Simulation summary

## m-hafnium(IV) oxide, Cd_Hf center, most stable geometry for each charge state
HSE results
remark: not checked against measurements
relaxation volume in charge state 0: 7.3 Å^3
formation energy sensitivity to equibiaxial tensile strain in the (001) plane for the defect with charge 0, ∂E_form/∂ε: -179 meV/%
strain derivative of the defect formation energy under uniaxial tension along [100], charge state 0: -82 meV/%

## diamond cubic Si (space group Fd-3m), interstitial H next to interstitial O, in its lowest form at each charge
r²SCAN results
relaxation volume for q = -1, E_F at the VBM: 11.8 Å^3
relaxation volume ΔV_rel of the -1 charge state, Fermi energy at the conduction band edge: 14.6 Å^3
change in formation energy per unit tensile biaxial strain in the (001) plane for charge state -1 with the Fermi level at the valence band maximum: -90 meV/%
minimum ∂E_form/∂ε over orientations, uniaxial tension along [110] with lateral relaxation, charge state -1, Fermi level at E_v: -75 meV/%
formation energy change per unit tensile strain under [110] uniaxial stress, highest value over orientations, q = -1, E_F at the valence band maximum: -9 meV/%

## beta-carborundum, H_i center, in the energetically most favorable arrangement on its migration route
r²SCAN results
remark: not checked against measurements
relaxation volume for q = +1, E_F at the VBM: 2.2 Å^3
relaxation volume ΔV_rel of the +1 charge state, Fermi energy at the conduction band edge: 1.7 Å^3

## alpha-aluminum(III) oxide, V_Al–F_O pair, most stable geometry for each charge state
DD-r²SCAN results
remark: not checked against measurements
relaxation volume for q = -1, E_F at the VBM: 3.6 Å^3
relaxation volume ΔV_rel of the -1 charge state, Fermi energy at the conduction band edge: -4.4 Å^3

## wurtzite AlN (space group P63mc), vacancy of Al next to a vacancy of N, in its lowest form at each charge
HSE results
remark: not checked against measurements
relaxation volume for q = -1, E_F at the VBM: 4.5 Å^3
relaxation volume ΔV_rel of the -1 charge state, Fermi energy at the conduction band edge: -2.5 Å^3
change in formation energy per unit tensile biaxial strain in the (001) plane for charge state -1 with the Fermi level at the valence band maximum: -230 meV/%
minimum ∂E_form/∂ε over orientations, uniaxial tension along [100] with lateral relaxation, charge state -1, Fermi level at E_v: -83 meV/%
formation energy change per unit tensile strain under [100] uniaxial stress, highest value over orientations, q = -1, E_F at the valence band maximum: -80 meV/%